DFT results

Formula & Space group & System & Method & Remark & Directional harmonic mean hole mass ⟨1/m$_{h}$*⟩⁻¹ [m_0] \\
\hline
BaSrZr2O6 & P4/mmm & +0.8% uniaxial strain along [001] & PBEsol & doubtful & 1.216 \\